Compound, Case, Theory, Remark, Activation barrier (from the molecule's lowest state beside the bond) [eV]
densified SiO2 glass, "reaction Si-O + NH3 → Si-NH2 + H-O of one molecule with one Si-O bond, bond with the minimum transition-state energy among those sampled", r²SCAN+rVV10, "barely checked against measurements; the glass is a bond-switching model; probably about 0.2 eV too low, to judge by coupled cluster on molecules", 0.87